r2SCAN predicts that an O atom (bonded to 2 In and 2 Ga at 1.92 to 2.36 Å) in amorphous InGaZnO_x (In/Ga/Zn molar ratio 2/3/1) (no defects, quench #1) (remark: such values missed their lab check; a learned potential made the glass) has a quadrupole coupling C_Q of ¹⁷O of 2.44 MHz and a field-gradient asymmetry η of 0.74.
RPBE ΔSCF on r2SCAN+rVV10 geometries gives a C atom (in C4H10Ga; bonded to 2 H, C and Ga; one of 2 alike) of reacted GaEt3 (split into C4H10Ga (on Ru) and C2H5 (on Ru)) on (2×2)-O/Ru(0001) (0.25 ML, hcp hollow) (adsorbed at an areal density of 0.99/nm²) (remark: not checked against measurements; other products may be lower) a core-level C 1s binding-energy shift (relative to C bonded to 2 H, C and Ga in gaseous GaEt3, after adding the adsorbate-free surface's work function) of -1.09 eV.